Computed values

Compound  Case  Functional  Remark  Bader charge of the reacting W atom at the transition state [e]  Bader charge of the reacting F atom at the transition state [e]
bare Rh(111)  reaction WF6 → WF5* + F* (dissociative adsorption), 0.99 nm² cell  r²SCAN+rVV10  r2SCAN+rVV10's magnetism here may be an artefact; the saddle covers only part of the step; the saddle may be that of another motion  2.79  -0.63